Calculated properties

Ba3BiSbO8 (R3m), no spin; r2SCANh; calculated bandgap: 3.13 eV
Lu3PdAl3Ge2 (P-62m, #189); r2SCAN+rVV10; calculated bandgap: 0.00 eV